compound & space group & case & functional & remark & energy of substitution [eV] \\
\hline
SnAu₆Pd & P6̄m2, #187 & Sn-site Pb, 1 of 6 replaced & r²SCAN & - & 0.37 \\
NaBaAgSnSe4 & I-4 & Sr substituting for Na, 1 in 4 & HSE06 & doubtful: it includes the strain energy of another functional's geometry & -0.36 \\